formula & case & theory & remark & Fe 2p3/2 binding energy (referenced to the vacuum level of the adsorbate-free surface, calibrated to one measured line) [eV] \\
\hline
hydroxylated α-cristobalite SiO₂(101) (single silanols, 4.9 OH/nm²) & Fe atom (in C8H17FeN2; bonded to 2 N, and to 2 O of the surface) of the adsorbed product of the step O-H* + Fe(iPr-amd)2 → O-Fe(iPr-amd)* + HiPr-amd (iPr-amd = N,N'-diisopropylacetamidinato), coverage 0.61 per nm² & HSE06 ΔSCF on r²SCAN+rVV10 geometries & its lab check passed, but had no case like this; its calibration, in a metal, may not carry over; the product may have lower forms; less sure, as electrons probably drifted into a level that the hole pulls down; about the mean of a spin-split line; functionals disagree widely; less sure for a transition metal in a compound & 715.13 \\